{"compound": "LiCuO2", "space_group": "C2/m", "method": "r2SCAN", "r.m.s. amplitude of vibration of lithium parallel to the a axis at 298 K [Å]": 0.131, "rms displacement u_rms of Li along [010] at T = 298 K [Å]": 0.124, "Li c-axis RMS displacement at 298 K [Å]": 0.112, "r.m.s. amplitude of vibration of copper parallel to the a axis at 298 K [Å]": 0.085, "rms displacement u_rms of Cu along [010] at T = 298 K [Å]": 0.059, "Cu c-axis RMS displacement at 298 K [Å]": 0.071}
{"compound": "K4Na2SbAs", "space_group": "P-6m2", "method": "r2SCAN+rVV10", "As c-axis RMS displacement at 298 K [Å]": 0.136, "u_rms of As perpendicular to c at 298 K [Å]": 0.131}
{"compound": "Pt-In compound Pt3In2", "space_group": "P6_3/mmc", "method": "r2SCAN", "Pt c-axis RMS displacement at 298 K [Å]": 0.078, "u_rms of Pt perpendicular to c at 298 K [Å]": 0.074, "In c-axis RMS displacement at 298 K [Å]": 0.080, "u_rms of In perpendicular to c at 298 K [Å]": 0.082}
{"compound": "PrPS", "space_group": "Pnma", "method": "r2SCAN", "r.m.s. amplitude of vibration of praseodymium parallel to the a axis at 298 K [Å]": 0.073, "rms displacement u_rms of Pr along [010] at T = 298 K [Å]": 0.071, "Pr c-axis RMS displacement at 298 K [Å]": 0.084, "r.m.s. amplitude of vibration of phosphorus parallel to the a axis at 298 K [Å]": 0.087, "rms displacement u_rms of P along [010] at T = 298 K [Å]": 0.085, "P c-axis RMS displacement at 298 K [Å]": 0.086}
{"compound": "Cu2GeSe3 (copper germanium selenide)", "space_group": "Cc", "method": "r2SCAN", "r.m.s. amplitude of vibration of selenium parallel to the a axis at 298 K [Å]": 0.100, "rms displacement u_rms of Se along [010] at T = 298 K [Å]": 0.100, "Se c-axis RMS displacement at 298 K [Å]": 0.106}
{"compound": "CuFe2InSe4", "space_group": "I-42m", "method": "r2SCAN", "Se c-axis RMS displacement at 298 K [Å]": 0.108, "u_rms of Se perpendicular to c at 298 K [Å]": 0.108}
{"compound": "praseodymium titanium oxide Pr2TiO5", "space_group": "Pnma", "method": "r2SCAN", "r.m.s. amplitude of vibration of praseodymium parallel to the a axis at 298 K [Å]": 0.071, "rms displacement u_rms of Pr along [010] at T = 298 K [Å]": 0.061, "Pr c-axis RMS displacement at 298 K [Å]": 0.072, "r.m.s. amplitude of vibration of titanium parallel to the a axis at 298 K [Å]": 0.062, "rms displacement u_rms of Ti along [010] at T = 298 K [Å]": 0.073, "Ti c-axis RMS displacement at 298 K [Å]": 0.064}
{"compound": "strontium indium ruthenium oxide Sr2InRuO6", "space_group": "P2_1/c", "method": "r2SCAN", "r.m.s. amplitude of vibration of ruthenium parallel to the a axis at 298 K [Å]": 0.054, "rms displacement u_rms of Ru along [010] at T = 298 K [Å]": 0.054, "Ru c-axis RMS displacement at 298 K [Å]": 0.055, "r.m.s. amplitude of vibration of oxygen parallel to the a axis at 298 K [Å]": 0.088, "rms displacement u_rms of O along [010] at T = 298 K [Å]": 0.093, "O c-axis RMS displacement at 298 K [Å]": 0.090}